First-principles data

Compound  Space group  Case  Method  Remark  Energy relative to the C222 order with 67% unlike pairs [meV/atom]
TiSi2O6  C222  P2 order with 67% unlike pairs  HSE  doubtful: it includes the strain energy of another functional's geometry  -0.098